First-principles data

Within r2SCAN+U, Mg<sub>2</sub>MnP<sub>2</sub>O<sub>8</sub> (#14) is found to have a highest phonon frequency ω<sub>max</sub> of 1183 cm⁻¹, a highest zone-center longitudinal optical phonon frequency of 1180 cm⁻¹, an average phonon frequency of 484 cm⁻¹, a first-moment Debye temperature of 928 K, a maximum phonon gap of 309 cm⁻¹ and a phonon zero-point energy E<sub>ZP</sub> of 90.0 meV per atom. Within r2SCAN meta-GGA, Ba<sub>3</sub>Te<sub>2</sub>O<sub>9</sub> (#194) is found to have a mean onsite force constant of the barium atoms of 85 N/m, a mean onsite force constant of the tellurium atoms of 748 N/m and a mean onsite force constant of the oxygen atoms of 201 N/m. Holes in Ba<sub>6</sub>OSe<sub>3</sub>S<sub>2</sub> (#12) was studied in r2SCAN+SOC, where its S (300 K, doping 1e+18 cm⁻³) equals 510 uV/K, its S (300 K, doping 1e+19 cm⁻³) equals 319 uV/K, its S (300 K, doping 1e+20 cm⁻³) equals 168 uV/K and its S (300 K, doping 1e+21 cm⁻³) equals 86 uV/K. Within r2SCAN+U, Mn<sub>4</sub>Cu<sub>3</sub>SrO<sub>12</sub> (#204) is found to have a mean onsite force constant of the strontium atoms of 198 N/m, a mean onsite force constant of the copper atoms of 219 N/m, a mean onsite force constant of the manganese atoms of 360 N/m and a mean onsite force constant of the oxygen atoms of 211 N/m.